Calculated properties

InAl3P2As2 [Amm2, no. 38] (+2.4% [100] uniaxial strain) was studied in PBEsol, where its calculated E_gap equals 1.09 eV.
Within r²SCANh, ZnAl2GeN4 [I-42m, no. 121] is found to have a calculated E_gap of 4.12 eV.
F [R-3m, no. 166] (at 2 GPa) was studied in r²SCAN (remark: doubtful: the result may owe much to the strain of another method's geometry), where its calculated E_gap equals 3.12 eV.
Within HSE06, CsKTe [F-43m, no. 216] is found to have a calculated E_gap of 2.63 eV.